At the r2SCAN+SOC level, Sr₃RuC₄(010) (space group C2/m) (9.4 Å film) shows a WF of 3.39 eV.

According to PBEsol, a Cl substitutional on S in MgHg₃S₄ (space group P4̄3m) (1 in 32) has a substitution energy E_sub of -0.30 eV.

According to HSE06, Rb₂HgO₂ (space group I4/mmm) has a heat of formation of -1.00 eV atom⁻¹.

At the WC level, Ca₂Sn₂AsP(110) (space group P4mm) (8.9 Å film) shows a calculated band gap of 0.00 eV.